DFT results

low-density amorphous InGaZnO4 (5.53 g/cm³), Zn atom (bonded to 4 O; 3.54 Å from the defect) at interstitial H (charge -1; as a hydroxyl; nearest metals Zn at 2.3 Å, In at 2.5 Å, In at 2.6 Å, In at 3.0 Å and Ga at 3.5 Å) by r²SCAN (remark: such values missed their lab check; a learned potential made the glass; metals trap two of the electrons, and in HSE06 such forms are almost never as stable as charge +1; includes a lasting rearrangement of the glass) -> ⁶⁷Zn C_Q 20.4 MHz, EFG asymmetry parameter η 0.50